## La3Ga (Pm-3m), (111) surface, 5.7 Å film
LDA (VWN) results
N(E) within ~0.2 eV of E_F: 1.326 states/eV per atom

## nevskite (bismuth monoselenide) (P-3m1), neutral Bi-on-Se antisite defect (Bi_Se) (site 3 of 3), 36-atom simulation cell
PBE+D3(BJ) results
mean radial displacement of the defect's first coordination shell (positive outward): 0.015 Å
largest displacement of a host atom: 0.125 Å